Computed values

With DFT-HSE06, we obtain for a Be substitutional neighboring a Mg substitutional in diamond (C) (charge +1, spin 1/2, about Cs symmetry, nucleus: Be with 6 C at 1.64 to 1.88 Å and 1 Mg at 1.91 Å, part of the defect, 3.51 Å from the atom with the most spin) a smallest-magnitude principal ⁹Be hyperfine value of 0.07 MHz, a principal ⁹Be hyperfine coupling of middle magnitude of -0.28 MHz and a largest in absolute value of the three ⁹Be principal hyperfine couplings of 0.70 MHz.